First-principles data

We ran optB88-vdW on SnClI [Pnma] (remark: doubtful) and found that its direction-averaged hole mass m$_{h}$ (harmonic mean) is 0.642 m0.
When NaInSbH [P6$_{3}$mc] (lattice fixed to that of NaInAsH) is calculated with HSE06 hybrid DFT, the mean nearest-neighbour distance is 2.200 Å and the average distance from the Sb site to its 3 nearest neighbors is 2.722 Å.
We ran HSE06 hybrid DFT on NiCo$_{6}$Al [P4/mmm] and found that its V/N is 12 A^3/atom.
When Zr$_{2}$NbB$_{6}$ [R$\bar{3}$m] (lattice fixed to that of NbW$_{2}$B$_{6}$) is calculated with DFT-LDA, the density of states N(E) averaged over approximately E$_{F}$ ± 0.2 eV is 0.198 states/eV per atom.
We ran DFT (PBEsol) on Au$_{2}$SnSb [Pmc2$_{1}$] and found that its E$_{f}$ is -0.1 eV per atom.
When Mn$_{4}$Pd$_{3}$Ni [I4/mmm] (lattice fixed to that of Mn$_{4}$Co$_{3}$Ni) is calculated with DFT (PBEsol), the density of states N(E) averaged over approximately E$_{F}$ ± 0.2 eV is 0.890 states/eV per atom, the DOS spin polarization near E$_{F}$ is -30.40 %, the maximum local spin moment is 3.406 μ_B, the E$_{MAE}$ (easy axis > 0) is 0.003 meV atom⁻¹, the magnetocrystalline anisotropy constant K (K > 0 for an easy axis) is 0.047 MJ/m³ and the element-resolved orbital moment for the most magnetic element is 0.008 μ_B.
When NaCuPS$_{4}$ [I$\bar{4}$] is calculated with mBEEF (remark: doubtful: it includes the strain energy of another functional's geometry), the E$_{f}$ is -0.5 eV per atom.
We ran LAK on WC-type zirconium monotelluride (uniaxially strained by +1.2% along [11$\bar{2}$0]) and found that its density of states N(E) averaged over approximately E$_{F}$ ± 0.2 eV is 0.138 states/eV per atom.
When monoclinic Al₂ClBr₅ [Pm] is calculated with r2SCANh, the calculated minimum vertical band gap is 5.494 eV.
We ran DFT (PBEsol) on Ir3Fe3Cu2 [Cmmm] and found that its density of states N(E) averaged over approximately E$_{F}$ ± 0.2 eV is 0.932 states/eV per atom, its DOS spin polarization near E$_{F}$ is 8.16 % and its maximum local spin moment is 2.568 μ_B.
We ran MACE-MPA-0 (machine-learned potential) on BaPdO$_{3}$ [P6$_{3}$/mmc] and found that its V/N is 15 A^3/atom.
We ran optB86b-vdW on MgBe2S3 [Cc] and found that its E$_{f}$ is -1.3 eV per atom.
When La$_{2}$YBiO$_{4}$Te$_{2}$ [Amm2] (-3% strain along [010], no Poisson relaxation) is calculated with MACE-MPA-0 (machine-learned potential), the elastic strain energy is 9.444 meV atom⁻¹ and the uniaxial tensile stress (negative in compression) is -4.861 GPa.
We ran RPA@r2SCAN on YFe2C2 [I4/mmm] (remark: doubtful: it includes the strain energy of another functional's geometry) and found that its E$_{f}$ is -0.2 eV per atom.
When PdCrSe$_{4}$ [P2/m] (ferromagnetic order) is calculated with DFT-LDA, the net magnetization is 0.4 μB/atom.
We ran DFT (PBEsol) on Ba$_{3}$Ti$_{2}$O$_{7}$ [Imm2] (ε$_{biax}$ = -3% in the (010) plane, all other strains zero) (remark: doubtful) and found that its direction-averaged hole mass m$_{h}$ (harmonic mean) is 0.719 m0.
When Y$_{3}$As$_{2}$Bi [P$\bar{3}$m1] (P$\bar{3}$m1 ordering, 17% unlike pairs) is calculated with HSE06 hybrid DFT (remark: doubtful: it includes the strain energy of another functional's geometry), the energy relative to the P$\bar{3}$m1 ordering with 33% unlike pairs is -3.329 meV atom⁻¹.
We ran r2SCAN meta-GGA on MnNi$_{6}$Hg [P4/mmm] and found that its calculated energy band gap is 0.0 eV.
When MnPdNi$_{4}$ [F$\bar{4}$3m] (noncollinear tetrahedral spin configuration) is calculated with DFT (PBEsol), the net magnetization is 0.0 μB/atom.
We ran DFT-LDA on InScPt$_{2}$Ga$_{2}$ [P$\bar{3}$m1] and found that its density of states N(E) averaged over approximately E$_{F}$ ± 0.2 eV is 0.462 states/eV per atom.
We ran r2SCAN+rVV10 on C18H12Cl4 [P-1] and found that its E$_{f}$ is -0.1 eV per atom.
We ran r2SCAN meta-GGA on PdAu2In [P3m1] (-0.75% uniaxial strain along [11-20]) and found that its V/N is 18 A^3/atom.
We ran PET-OMAD-S (machine-learned potential) on Y2Pt3PdSn2 [P3m1] (on the lattice of Y2Pt3PdGa2) and found that its polycrystalline shear modulus in the Voigt-Reuss-Hill approximation is 63.01 GPa, its VRH Young's modulus is 170.2 GPa, its c$_{11}$ is 302.1 GPa, its c$_{12}$ is 197.1 GPa, its c$_{13}$ is 131.5 GPa and its c$_{33}$ is 230.3 GPa.
When copper aluminate spinel (uniaxially strained by -1% along [001]) is calculated with r2SCAN meta-GGA, the net magnetization is 0.1 μB/atom.
We ran HSEsol on Pr$_{2}$O$_{2}$Se (praseodymium oxyselenide) [P$\bar{3}$m1] and found that its net magnetization is 0.8 μB/atom.
We ran r2SCAN meta-GGA on MnAg$_{3}$Se$_{4}$ [I$\bar{4}$2m] (↑↓↑↓ spin stacking of (001) planes) and found that its density of states N(E) averaged over approximately E$_{F}$ ± 0.4 eV is 0.462 states/eV per atom and its maximum local spin moment is 3.031 μ_B.
When SnGeS4 [P-42c] is calculated with DFT (PBEsol) (remark: without LO-TO splitting), the maximum zone-center phonon frequency (no LO-TO splitting) is 407 1/cm.
We ran PET-OMat-S (machine-learned potential) on SrPdNi$_{4}$ [P$\bar{6}$m2] and found that its E$_{f}$ is -0.1 eV per atom.
We ran MS-B86bl on Zr$_{3}$Au$_{2}$ [I4/mmm] and found that its V/N is 20 A^3/atom.
We ran r2SCAN meta-GGA on Mn$_{5}$B$_{2}$ [C2/c] (remark: doubtful) and found that its average distance from the B site to its 7 nearest neighbors is 2.158 Å.
We ran OFR2 on Mo$_{5}$Al$_{2}$C$_{2}$N [R$\bar{3}$m] (lattice fixed to that of Ti$_{5}$Al$_{2}$C$_{2}$N) and found that its density of states N(E) averaged over approximately E$_{F}$ ± 0.2 eV is 0.780 states/eV per atom.
When TaCoAg [Cmcm] (uniaxially strained by -0.8% along [010]) is calculated with r2SCAN meta-GGA, the lattice parameter along the a axis is 2.941 Å, the unit-cell parameter b is 15.84 Å, the length of lattice vector c is 3.926 Å, the crystallographic density D$_{x}$ is 12.63 g/cm³, the mean nearest-neighbour distance is 2.515 Å and the minimum first-shell coordination distance d$_{min}$ of Ag is 2.544 Å.